Simulation summary

Cu (111), bare, reaction [C4H9S]* + Cu(hfac)2 → hfac* + [C4H9S]Cu(hfac) (Cu(hfac)2 = bis(hexafluoroacetylacetonato)copper) at a full inhibitor layer of butanethiol (bound by BuSH → C4H9S* + ½ H2; 6.1 per nm²), less one molecule per cell,, surface cell area 1.48 nm² by optB88-vdW//r²SCAN+rVV10 (remark: not checked against measurements; a surface atom is drawn up, over an unknown barrier; from a constrained structure, not a true saddle; the adsorbed precursor is ionized, so this holds only at about one per cell) -> activation energy from the adsorbed state 2.06 eV